Calculated properties

Zn_6 on Ru(0001)-(2×2)-O (0.25 ML, hcp sites), unreacted with the surface | GGA-PBEsol (remark: the same calculation in r2SCAN+rVV10 missed its lab check; a larger cell may hold a lower, longer shape; rests on an intact structure that is metastable against reacting with the surface) | E(heaped or upright) − E(flat-lying): 0.55 eV
antimony cluster (n = 5) on a bare RuAl(110) substrate, unreacted with the surface | GGA-PBEsol (remark: the same calculation in r2SCAN+rVV10 missed its lab check) | E(heaped or upright) − E(flat-lying): 1.71 eV
Bi_2/CH₃–Si(111) (one CH₃ on each top-layer Si atom), unreacted with the surface | r2SCAN+rVV10 (remark: this method missed its lab check) | E(heaped or upright) − E(flat-lying): 0.08 eV
bismuth cluster (n = 5) on a bare RuO₂(110) substrate, unreacted with the surface | r2SCAN+rVV10 (remark: this method missed its lab check; the slab's magnetism may be an artefact) | E(heaped or upright) − E(flat-lying): 0.62 eV
a 2-atom Mn cluster on TiN(111), with a full layer of F in the places of the next N, unreacted with the surface | GGA-PBEsol (remark: the same calculation in r2SCAN+rVV10 missed its lab check; its magnetic state differs between methods; an idealized termination) | E(heaped or upright) − E(flat-lying): -0.02 eV
a 4-atom Nb cluster on bare AlN(10-10), unreacted with the surface | rev-vdW-DF2 (remark: the same calculation in r2SCAN+rVV10 missed its lab check; the flat form isn't level) | E(heaped or upright) − E(flat-lying): 0.88 eV
2-atom gold cluster on the bare (110) surface of rutile TiO₂, unreacted with the surface | GGA-PBEsol (remark: the same calculation in r2SCAN+rVV10 missed its lab check; depends on the slab's thickness) | E(heaped or upright) − E(flat-lying): 0.72 eV
Nb_5/m-HfO₂(1̄11) (clean surface), unreacted with the surface | r2SCAN+rVV10 (remark: this method missed its lab check) | E(heaped or upright) − E(flat-lying): -0.37 eV
In_6/1T-PtSe₂ (monolayer), unreacted with the surface | GGA-PBEsol (remark: the same calculation in r2SCAN+rVV10 missed its lab check) | E(heaped or upright) − E(flat-lying): 0.30 eV
Mn_5 cluster adsorbed on Pt(111), unreacted with the surface | r2SCAN+rVV10 (remark: this method missed its lab check) | E(heaped or upright) − E(flat-lying): 1.79 eV
magnesium cluster (n = 6) on a bare GaAs(110) substrate, unreacted with the surface | rev-vdW-DF2 (remark: the same calculation in r2SCAN+rVV10 missed its lab check; the flat form isn't level) | E(heaped or upright) − E(flat-lying): 0.60 eV
Bi_3 cluster supported on a WS₂ monolayer, unreacted with the surface | r2SCAN+rVV10 (remark: this method missed its lab check) | E(heaped or upright) − E(flat-lying): 0.20 eV
rhenium cluster (n = 3) on a bare MgO(100) substrate, unreacted with the surface | GGA-PBEsol (remark: the same calculation in r2SCAN+rVV10 missed its lab check; the flat form isn't level) | E(heaped or upright) − E(flat-lying): -0.09 eV
In_4 cluster on H-terminated 4H-SiC(0001) (one H per top-layer Si atom), unreacted with the surface | r2SCAN+rVV10 (remark: this method missed its lab check; a larger cell may hold a lower, longer shape) | E(heaped or upright) − E(flat-lying): 0.41 eV
6-atom Nb cluster on the clean buckled-dimer Ge(100)-p(2×2) surface, unreacted with the surface | r2SCAN+rVV10 (remark: this method missed its lab check; an atom lies within the surface; may include a change of the surface itself; a larger cell may hold a lower, longer shape; rests on an intact structure that is metastable against reacting with the surface; the flat form isn't level) | E(heaped or upright) − E(flat-lying): -0.91 eV
niobium cluster (n = 5) on a bare TiC(100) substrate, unreacted with the surface | r2SCAN+rVV10 (remark: this method missed its lab check) | E(heaped or upright) − E(flat-lying): 0.55 eV
4-atom Mg cluster on bare β-Si₃N₄(0001), unreacted with the surface | rev-vdW-DF2 (remark: the same calculation in r2SCAN+rVV10 missed its lab check; an atom lies within the surface; the surface is metastable, as it has a lower form) | E(heaped or upright) − E(flat-lying): 1.78 eV
a 6-atom Nb cluster on bare cubic TaN(100), distorted, unreacted with the surface | RPBE (remark: the same calculation in r2SCAN+rVV10 missed its lab check; rests on an intact structure that is metastable against reacting with the surface; a soft, vacancy-free slab, unlike the real crystal) | E(heaped or upright) − E(flat-lying): 1.16 eV
Ta_2 cluster supported on a MoTe₂ monolayer, unreacted with the surface | r2SCAN+rVV10 (remark: this method missed its lab check; the heaped form may be barely stable, or a saddle) | E(heaped or upright) − E(flat-lying): 1.26 eV
a 6-atom Fe cluster on bare wurtzite ZnO(10-10), unreacted with the surface | rev-vdW-DF2 (remark: the same calculation in r2SCAN+rVV10 missed its lab check; a larger cell may hold a lower, longer shape; rests on an intact structure that is metastable against reacting with the surface; the flat form isn't level) | E(heaped or upright) − E(flat-lying): 0.12 eV
Mo_2/m-WO₃(001) (clean surface), unreacted with the surface | HSE06+D3(BJ)//r2SCAN+rVV10 (remark: the same calculation in r2SCAN+rVV10 missed its lab check; may include a change of the surface itself; an atom lies within the surface) | E(heaped or upright) − E(flat-lying): 0.07 eV
tantalum cluster (n = 4) on a bare ZrN(100) substrate, unreacted with the surface | GGA-PBEsol (remark: the same calculation in r2SCAN+rVV10 missed its lab check; the program warned about an electronic state) | E(heaped or upright) − E(flat-lying): 3.21 eV
Mn5 cluster adsorbed on the bare WC(0001) surface with W termination, unreacted with the surface | r2SCAN+rVV10 (remark: this method missed its lab check) | E(heaped or upright) − E(flat-lying): 1.07 eV
Nb_4/1T-HfS₂ (monolayer), unreacted with the surface | HSE06+D3(BJ)//r2SCAN+rVV10 (remark: the same calculation in r2SCAN+rVV10 missed its lab check; rests on an intact structure that is metastable against reacting with the surface; the program warned about an electronic state; the flat form isn't level) | E(heaped or upright) − E(flat-lying): -0.41 eV
Mn_4 cluster adsorbed on Ag(111), unreacted with the surface | r2SCAN+rVV10 (remark: this method missed its lab check) | E(heaped or upright) − E(flat-lying): 0.73 eV
Mn_6 cluster adsorbed on Al(111), unreacted with the surface | r2SCAN+rVV10 (remark: this method missed its lab check; a larger cell may hold a lower, longer shape; rests on an intact structure that is metastable against reacting with the surface) | E(heaped or upright) − E(flat-lying): 0.21 eV
a 4-atom Ni cluster on bare GaN(10-10), unreacted with the surface | rev-vdW-DF2 (remark: the same calculation in r2SCAN+rVV10 missed its lab check) | E(heaped or upright) − E(flat-lying): 0.38 eV
Nb_5 cluster adsorbed on Ti(0001), unreacted with the surface | RPBE (remark: the same calculation in r2SCAN+rVV10 missed its lab check; the slab's magnetism may be an artefact) | E(heaped or upright) − E(flat-lying): 0.76 eV
Mn_6 cluster adsorbed on Rh(111), unreacted with the surface | RPBE (remark: the same calculation in r2SCAN+rVV10 missed its lab check) | E(heaped or upright) − E(flat-lying): 1.19 eV
a 2-atom Sb cluster on monolayer MoSe2, unreacted with the surface | GGA-PBEsol (remark: the same calculation in r2SCAN+rVV10 missed its lab check) | E(heaped or upright) − E(flat-lying): 0.05 eV
adsorbed Au2 cluster on an α-cristobalite SiO₂(101) slab with areal densities of 2.4 nm⁻² for OSi(CH3)3 and 2.4 nm⁻² for OH, unreacted with the surface | HSE06+D3(BJ)//r2SCAN+rVV10 (remark: the same calculation in r2SCAN+rVV10 missed its lab check; may include a change of the surface itself; an atom lies within the surface) | E(heaped or upright) − E(flat-lying): 0.29 eV
a 6-atom Nb cluster on a free monolayer of MoS2, with one top S in 16 missing, unreacted with the surface | rev-vdW-DF2 (remark: the same calculation in r2SCAN+rVV10 missed its lab check; rests on an intact structure that is metastable against reacting with the surface; the flat form isn't level) | E(heaped or upright) − E(flat-lying): -1.41 eV